tetragonal NbBaO2N (P4mm)
functional: r²SCAN
lattice vibrational free energy at 50 K: 59 meV/atom
lattice vibrational free energy at 100 K: 57 meV/atom
lattice vibrational free energy at 200 K: 46 meV/atom
lattice vibrational free energy at 298 K: 26 meV/atom
lattice vibrational free energy at 600 K: -72 meV/atom
lattice vibrational free energy at 1000 K: -258 meV/atom

orthorhombic Ti5CaO11 (Pnma)
functional: r²SCAN
lattice vibrational free energy at 50 K: 71 meV/atom
lattice vibrational free energy at 100 K: 70 meV/atom
lattice vibrational free energy at 200 K: 63 meV/atom
lattice vibrational free energy at 298 K: 49 meV/atom
lattice vibrational free energy at 600 K: -31 meV/atom
lattice vibrational free energy at 1000 K: -190 meV/atom

monoclinic Pt3Ag2O8 (C2/m)
functional: r²SCAN
lattice vibrational free energy at 50 K: 64 meV/atom
lattice vibrational free energy at 100 K: 61 meV/atom
lattice vibrational free energy at 200 K: 50 meV/atom
lattice vibrational free energy at 298 K: 31 meV/atom
lattice vibrational free energy at 600 K: -63 meV/atom
lattice vibrational free energy at 1000 K: -243 meV/atom

monoclinic HfGd2O5 (C2/c)
functional: r²SCAN
lattice vibrational free energy at 50 K: 56 meV/atom
lattice vibrational free energy at 100 K: 54 meV/atom
lattice vibrational free energy at 200 K: 41 meV/atom
lattice vibrational free energy at 298 K: 21 meV/atom
lattice vibrational free energy at 600 K: -80 meV/atom
lattice vibrational free energy at 1000 K: -270 meV/atom